Mg2Rh5SiB2 (P4/mbm) by DFT (r2SCAN) → field gradient Vzz (B) 0.11 ×10²¹ V/m², field gradient's asymmetry (B) 0.70, quadrupole coupling size (B) 0.110 MHz, highest NQR line (B) 0.059 MHz
F6 Mn1 Tl1 (No. 2) by r²SCAN+U → mean Bader charge (Tl) 2.00 e, mean Bader charge (Mn) 2.08 e, mean Bader charge (F) -0.68 e
Be1 In1 La3 S7 (No. 173) by DFT (r2SCAN) → electrons per atom (filled shells, La 5d) 1.7, electrons per atom (filled shells, La 4f) 0.2, band centre from the valence band top (filled shells, La 4f) -1.24 eV, electrons per atom (filled shells, In 5s) 0.9, band centre from the valence band top (filled shells, In 5s) -6.67 eV, electrons per atom (filled shells, In 5p) 1.6
Ce1 Cs1 Li1 O3 (No. 63) by r²SCAN shifted to the HSE06 gap → onset of direct absorption at 1 per μm 4.39 eV, calculated onset above band gap 0.18 eV, onset of direct absorption at 10 per μm 4.59 eV, direct absorption at 589 nm 0.00 per μm, efficiency of an ideal solar cell 0.5 μm thick by direct absorption 0.0 %